Computed values

* monoclinic HfO₂(001) after amination to coverages of 3.8 nm⁻² bridging NH₂ and 3.8 nm⁻² bridging OH, reaction MoO2Cl2 → MoO2Cl* + Cl*, simulation cell cross-section 1.06 nm²: r2SCAN+rVV10 (remark: the slab has a lower form) r(Mo–N) for the bond formed, product structure 2.09 Å, r(Cl–Hf) for the bond formed, product structure 2.61 Å
* bare (100) face of TiN, reaction LaCp3 → C15H14La* + H* (by C-H scission, on the surface's metal atoms; LaCp3 = tris(cyclopentadienyl)lanthanum) at a full inhibitor layer of aniline (bound by aniline → C6H6N* + ½ H2; 4.5 per nm²), simulation cell cross-section 1.78 nm²: r2SCAN+rVV10 (remark: other bonds change too) transition-state C–H distance (reacting atoms) 1.46 Å, transition-state H–Ti distance (reacting atoms) 2.50 Å, transition-state C–Ti distance (reacting atoms) 2.20 Å
* clean copper (111) surface, reaction [C6H6N]* + TiBr4 → Br* + [C6H6N]TiBr3 at a full inhibitor layer of aniline (bound by aniline → C6H6N* + ½ H2; 5.4 per nm²), less one molecule per cell,, cell footprint 1.48 nm², gas pressure set to 10 Pa: transition-state theory on optB88-vdW//r2SCAN+rVV10 (remark: not checked against measurements; a lower path may exist; from a constrained structure, not a true saddle; the top may be a constrained point on the way into the layer; with estimated vibrations) log10 of the rate constant from the adsorbed state in s⁻¹ at 400 °C 0.6, log10 of the reactive sticking coefficient at 400 °C -12.8
* clean tungsten (110) surface, reaction [C4H9S]* + SiH3(NiPr2) → NiPr2* + [C4H9S]SiH3 (SiH3(NiPr2) = (diisopropylamino)silane) at a full inhibitor layer of butanethiol (bound by BuSH → C4H9S* + ½ H2; 6.1 per nm²), simulation cell cross-section 1.48 nm²: rev-vdW-DF2//r2SCAN+rVV10 (remark: not checked against measurements; from a constrained structure, not a true saddle) ΔE_TS (vs. separated reactants) 7.58 eV, activation barrier relative to the adsorbed state 7.93 eV
* amorphous SiO2 with 4.1 OH per nm², reaction O-H* + SiHCl3 → O-SiHCl2* + HCl, 1.45 nm² cell: ωB97M-V//r2SCAN+rVV10 (remark: r2SCAN+rVV10 missed its lab check on barriers; a lower path may exist; one patch of a glass that a learned potential made; the reference surface relaxed to a lower form; the slab has a lower form) ΔE_TS (vs. separated reactants) 0.24 eV
* amorphous Si3N4 with 4.3 NH2 and 4.3 NH per nm², reaction [C2H3O2]* + MoCp2H2 → H* + [C2H3O2]MoH(C5H5)2 (MoCp2H2 = bis(cyclopentadienyl)dihydridomolybdenum) at a full inhibitor layer of acetic acid (bound by AcOH + NH2* → C2H3O2* + NH3; 4.3 per nm²), less one molecule per cell,, 1.16 nm² cell, gas at 10 Pa: transition-state theory on HSE06-D3(BJ)//r2SCAN+rVV10 (remark: not checked against measurements; a higher saddle may lie on the way; an unconfirmed saddle; its edge-sharing tetrahedra may be unusually reactive; one patch of a glass that a learned potential made; the slab has a lower form; with estimated vibrations) log10(net TOF / s⁻¹) at 150 °C, without competing reactions -28.5, log10(net TOF / s⁻¹) at 250 °C, without competing reactions -23.4, log10(net TOF / s⁻¹) at 350 °C, without competing reactions -19.9
* clean ruthenium (0001) surface, TiBr4 adsorbed on a full inhibitor layer of aniline (bound by aniline → C6H6N* + ½ H2; 1.9 per nm²), cell footprint 1.57 nm², gas pressure set to 10 Pa: transition-state theory on r2SCAN+rVV10 (remark: not checked against measurements; with estimated vibrations) lg θ_eq for molecular adsorption at 400 °C, with no reactions considered -2.3
* amorphous Al₂O₃ with 7.2 OH/nm², reaction O-H* + Hf(NMe2)4 → O-Hf(NMe2)3* + HNMe2 (Hf(NMe2)4 = tetrakis(dimethylamido)hafnium) at a full inhibitor layer of bis(dimethylamino)dimethylsilane (bound by SiMe2(NMe2)2 + H* → SiC4H12N* + C2H7N; 1.8 per nm²), cell footprint 1.11 nm², gas pressure set to 10 Pa: transition-state theory on r2SCAN+rVV10 (remark: not checked against measurements; from a constrained structure, not a true saddle; one patch of a glass that a learned potential made; the slab has a lower form; the top may be a constrained point on the way into the layer; with estimated vibrations) Arrhenius activation energy E_a with the adsorbed state as initial state, T = 250 °C 0.37 eV, log10 of the rate constant from the adsorbed state in s⁻¹ at 250 °C 4.6, log10 of the reverse rate constant in s⁻¹ at 250 °C 4.3, log10 of the reactive sticking coefficient at 250 °C -9.4
* hydroxylated m-ZrO₂(-111) with 4.5 bridging OH/nm², tricarbonyl(trimethylenemethane)ruthenium adsorbed on a full inhibitor layer of ethanol (bound by EtOH + OH* → C2H5O* + H2O; 4.5 per nm²), less one molecule per cell,, simulation cell cross-section 1.33 nm²: HSE06-D3(BJ)//r2SCAN+rVV10 (remark: not checked against measurements) ΔE_ads for the molecularly adsorbed state (negative = stable) -0.89 eV
* AlN(0001), with NH2 on three in four of the top Al atoms and NH3 on the rest, carrying the product of N-H* + Ru(acac)3 → N-Ru(acac)2* + Hacac, reaction Ru(acac)2* + H2 → RuH(acac)* + Hacac, simulation cell cross-section 1.00 nm²: optB88-vdW//r2SCAN+rVV10 (remark: not checked against measurements; the polar slab has an unscreened field; the precursor's own reaction is doubtful) E(separated products) − E(separated reactants) 0.73 eV
* Si(100)-(2×1) surface with one NH₂ and one H per dimer and all NH₂ groups aligned on one side of the row, bis(ethylcyclopentadienyl)ruthenium adsorbed on a full inhibitor layer of butanethiol (bound by BuSH + NH2* → C4H9S* + NH3; 3.4 per nm²), simulation cell cross-section 1.18 nm²: rev-vdW-DF2//r2SCAN+rVV10 (remark: not checked against measurements) ΔE_ads for the molecularly adsorbed state (negative = stable) -0.62 eV
* disordered RuO₂ layer on Ru(0001), with 3.8 OH per nm² (a model of ruthenium's native oxide), reaction O-H* + hexyne → O-(hexyne·H)* (hexyne = 3-hexyne), simulation cell cross-section 1.57 nm²: r2SCAN+rVV10 (remark: this method missed its lab check on barriers; a structure isn't fully relaxed; its electronic state is in doubt; one patch of a glass that a learned potential made; other bonds change too; the path was followed in a higher electronic state) highest barrier measured from an on-path minimum 1.64 eV
* Ge(100)-(2×1):H with one H per dimer atom, reaction Ge-H* + MoOCl4 → Ge-MoOCl3* + HCl, cell footprint 1.28 nm², gas pressure set to 10 Pa: transition-state theory on r2SCAN+rVV10 (remark: this method missed its lab check on sticking probabilities; an electron probably moves on adsorption; the path was followed in a higher electronic state; with estimated vibrations) log10 of the prefactor of the reaction from the adsorbed state in s⁻¹ at 250 °C 12.3, log10 of the rate constant from the adsorbed state in s⁻¹ at 250 °C 3.1
* OH-covered wurtzite CoO(0001) (5.7 bridging OH/nm²) as a model for the native oxide on Co, reaction [C4H9S]* + MoCl5 → Cl* + [C4H9S]MoCl4 at a full inhibitor layer of butanethiol (bound by BuSH + OH* → C4H9S* + H2O; 5.7 per nm²), cell footprint 1.40 nm², gas pressure set to 10 Pa: transition-state theory on rev-vdW-DF2//r2SCAN+rVV10 (remark: not checked against measurements; from a constrained structure, not a true saddle; in the adsorbed product the ligand only bridges to the surface; its electronic state is in doubt; other bonds change too; the top may be a constrained point on the way into the layer; this method nearly closes the oxide's gap; with estimated vibrations) log10 of the reverse rate constant in s⁻¹ at 400 °C 7.6
* GaN(0001) with 0.75 ML OH + 0.25 ML H₂O on the surface Ga atoms, reaction O-H* + MoCl5 → O-MoCl4* + HCl, cell footprint 1.05 nm², gas pressure set to 10 Pa: transition-state theory on r2SCAN+rVV10 (remark: this method missed its lab check on sticking probabilities; a higher saddle may lie on the way; a lower, reacted state exists; other bonds change too; the polar slab has an unscreened field; the slab has a lower form) log10 of the reverse rate constant in s⁻¹ at 250 °C 6.6, log10 of the reactive sticking coefficient at 250 °C -0.2
* hydroxylated w-ZnO(0001) with 5.6 bridging OH nm⁻², reaction [C6H6N]* + MoCl5 → Cl* + [C6H6N]MoCl4 at a full inhibitor layer of aniline (bound by aniline + OH* → C6H6N* + H2O; 4.9 per nm²), less one molecule per cell,, cell footprint 1.44 nm², gas pressure set to 10 Pa: transition-state theory on optB88-vdW//r2SCAN+rVV10 (remark: not checked against measurements; from a constrained structure, not a true saddle; in the adsorbed product the ligand only bridges to the surface; its electronic state is in doubt; other bonds change too; the polar slab has an unscreened field; the reference layer relaxed to a lower form; with estimated vibrations) log10 of the reverse rate constant in s⁻¹ at 400 °C -5.4
* amorphous MoO3 with 4.1 OH per nm² (a model of molybdenum's native oxide), reaction [C4H9S]* + Ru(tmm)(CO)3 → [C4H9S]Ru(tmm)(CO)2* + CO (Ru(tmm)(CO)3 = tricarbonyl(trimethylenemethane)ruthenium) at a full inhibitor layer of butanethiol (bound by BuSH + OH* → C4H9S* + H2O; 4.1 per nm²), 1.46 nm² cell, gas at 10 Pa: transition-state theory on optB88-vdW//r2SCAN+rVV10 (remark: not checked against measurements; from a constrained structure, not a true saddle; one patch of a glass that a learned potential made; with estimated vibrations) Arrhenius activation energy E_a with the adsorbed state as initial state, T = 250 °C 2.31 eV, log10 of the rate constant from the adsorbed state in s⁻¹ at 250 °C -8.3, log10 of the reverse rate constant in s⁻¹ at 250 °C 5.4, log10 of the reactive sticking coefficient at 250 °C -17.4
* Cl-covered Si₀.₅Ge₀.₅(100)-(2×1) in which both atoms of every dimer carry one Cl each, reaction SiH3Cl → SiH3* + Cl* (opening one of the surface's Si-Ge bonds), cell footprint 1.22 nm², gas pressure set to 10 Pa: transition-state theory on ωB97M-V//r2SCAN+rVV10 (remark: r2SCAN+rVV10 missed its lab check on sticking probabilities; a lower path may exist; one random arrangement of the alloy; the product can fall back, so it assumes a further step that takes 1 s; with estimated vibrations) log10(net TOF / s⁻¹) at 150 °C, without competing reactions -26.0, log10(net TOF / s⁻¹) at 250 °C, without competing reactions -22.4, log10(net TOF / s⁻¹) at 350 °C, without competing reactions -20.9, log10(net TOF / s⁻¹) at 450 °C, without competing reactions -19.8
* clean cobalt (0001) surface, reaction CoCp(CO)2 → Co(C5H5)(CO)* + CO* (CoCp(CO)2 = dicarbonyl(cyclopentadienyl)cobalt) at a full inhibitor layer of acetylacetone (enol) (bound by Hacac → C5H7O2* + ½ H2; 2.7 per nm²), less one molecule per cell,, cell footprint 1.47 nm², gas pressure set to 10 Pa: transition-state theory on rev-vdW-DF2//r2SCAN+rVV10 (remark: not checked against measurements; a structure isn't fully relaxed; from a constrained structure, not a true saddle; with estimated vibrations) log10 of the reverse rate constant in s⁻¹ at 250 °C 11.8
* clean molybdenum (110) surface, reaction C4H9S* + H2 → BuSH + H* at a full inhibitor layer of butanethiol (bound by BuSH → C4H9S* + ½ H2; 5.9 per nm²), simulation cell cross-section 1.54 nm²: r2SCAN+rVV10 Bader charge of the reacting S atom at the transition state -0.47 e